Simulation summary

Formula & Space group & Case & Theory & Remark & Result \\
\hline
Al3GaIn4N8 & Pm & - & HISS & - & theoretical largest spacing between adjacent energy levels near the Fermi level 2.818 eV; theoretical electronic gap between occupied and empty levels 2.818 eV \\
BiIn2Ti5 & I4/mmm & (1 0 0) slab, 6.3 Å thick & vdW-DF3-opt2 & doubtful: it includes the strain energy of another functional's geometry & γ_surf 1.45 J/m2 \\
AlCoTi & Cmcm & (1 1 0) slab, 10.9 Å thick & HSE06 & - & work function φ 3.46 eV \\
Zn3Sr3BaF14 & P31m & - & SevenNet-0+D3(BJ) (machine-learned potential) & - & enthalpy of formation -3.24 eV atom⁻¹ \\
Cd2OSe & I-42d & (1 1 0) slab, 7.9 Å thick & HSE06 & - & γ_surf 0.45 J/m2 \\
La8As3PS4 & R-3m & N_S (site 2 of 2), 1 in every 8 substituted & r2SCAN & - & cell length a 8.508 Å; lattice parameter c 20.63 Å; mean distance between the dopant and its 6 nearest neighbours 2.788 Å; per-atom volume change ΔV/V_0 -1.835 % \\
MoWTa2 & F-43m & Nb_Mo, 1 in every 8 substituted & PBEsol & - & substitution energy 0.23 eV \\
strontium thiogallate & Cccm & As_S (site 1 of 2), 1 in every 32 substituted & PBEsol & - & net magnetic moment of the simulation cell (spin only) 1 Bohr magnetons; maximum spin magnetic moment on a single atom 0.375 Bohr magnetons \\